Simulation summary

r2SCAN+rVV10 gives the reaction HfCp2Me2 → Hf(C5H5)2Me* + Me* (HfCp2Me2 = bis(cyclopentadienyl)dimethylhafnium) at a full inhibitor layer of butylphosphonic acid (bound by BuPO3H2 → PC4H10O3* + ½ H2; 5.4 per nm²) on bare W(110) slab (1.48 nm² surface unit cell) (remark: not checked against measurements; a surface atom is drawn up, over an unknown barrier; from a constrained structure, not a true saddle; its electronic state is in doubt; the inhibitors move aside, over an unknown barrier) a TS energy relative to separated reactants of 11.12 eV, an E_a from the adsorbed state of 11.73 eV and an E_TS(inhibited) − E_TS(uninhibited), each at its best site of 13.52 eV.
rev-vdW-DF2 gives the reaction Ru(Me-amd)2(CO)2* + H* → Ru(Me-amd)(CO)2* + HMe-amd* on Ru(0001) (HMe-amd: N,N'-dimethylacetamidine, Me-amd: N,N'-dimethylacetamidinate) (remark: this method missed its lab check; the saddle is only one stage's, and another may be higher; DFT didn't follow the whole path) an activation energy E_a (reference: reactants adsorbed separately) of 0.79 eV.
r2SCAN+rVV10 on r2SCAN geometries gives an extra Li atom in amorphous GeO2 (charge +1, Fermi level at mid-gap, mean over cells' lowest sites) (remark: not checked against measurements; a learned potential made the glass) a solution energy with respect to elemental bulk Li of -3.52 eV and a solution energy relative to a free Li atom of -5.14 eV.
r2SCAN+rVV10 predicts that a surface O atom (bonded to H and Si, and to Hf of the adsorbate; level with the adsorbate-free surface's top heavy atom; one of 2 alike) beside the adsorbed product of the step O-H* + HfCl4 → O-HfCl3* + HCl on 4H-SiC(0001) surface with one OH bonded to each topmost Si atom (surface concentration Γ = 1.02 nm⁻²) (remark: an idealized termination; the product may have lower forms) has an O–H bond length of 0.97 Å, an O–Si bond length of 1.69 Å and an O(surface)-Hf(adsorbate) bond distance of 2.35 Å.
transition-state theory on r2SCAN+rVV10 gives one CO2 molecule in phosphosilicate glass with one P to eight Si (modelled as Si32P4O74) (at one cell's bottleneck, in a ring of 8 Si, 2 P and 10 O atoms, centred 2.21 Å from the nearest atom of the undisturbed glass, closest contact C to O 2.60 Å) (remark: not checked against measurements; the glass is a bond-switching model; uncertain by an order of magnitude or more; a real film may be far more permeable) a base-10 logarithm of the gas permeability of that cell in mol/(m·s·Pa) at 200 °C in the dilute limit of -21.6, a base-10 logarithm of the gas permeability of that cell in mol/(m·s·Pa) at 400 °C in the dilute limit of -19.8 and a base-10 logarithm of the gas permeability of that cell in mol/(m·s·Pa) at 900 °C in the dilute limit of -17.9.
r2SCAN+rVV10 gives a Si atom (bonded to N and 3 C) of intact adsorbed SiMe3(NMe2) on bare (-111) surface of monoclinic ZrO2 (surface concentration Γ = 0.75 nm⁻²) a Si–N bond length of 1.81 Å, a min. Si-C bond distance of 1.86 Å, a longest Si–C bond length of 1.87 Å and a z coordinate relative to the highest non-hydrogen atom of the slab without adsorbate of 2.6 Å.
r2SCAN on r2SCAN+rVV10 geometries predicts that a Si atom (in SiH3; bonded to 3 H, and to Si and Ti of the surface) of reacted Si2H6 (split into 2 × SiH3 (on Si and Ti)) on clean C54 TiSi2(001) surface (surface concentration Γ = 0.64 nm⁻²) (remark: the thin slab distorts; the surface is metastable, as it has a lower form; other products may be lower) has an initial-state Bader charge of Si (no core hole) of 1.62 e, a Bader atomic charge q(Si) in the core-hole final state, hole charge counted of 0.67 e and an adsorbate's uptake of Bader electrons in response to core ionisation (overstates the charge transfer) of 1.00.
transition-state theory with Eckart tunneling on ωB97M-V//ωB97X-D3(BJ) predicts that the gas-phase protolysis IrCp(CO)2 + HI → IrI(CO)2 + CpH (remark: this method missed its lab check on rates) has a base-10 logarithm of the high-pressure-limit probability of reaction per collision at 100 °C of -20.3, a base-10 logarithm of the high-pressure-limit probability of reaction per collision at 200 °C of -16.9, a base-10 logarithm of the high-pressure-limit probability of reaction per collision at 300 °C of -14.7 and a base-10 logarithm of the high-pressure-limit probability of reaction per collision at 400 °C of -13.2.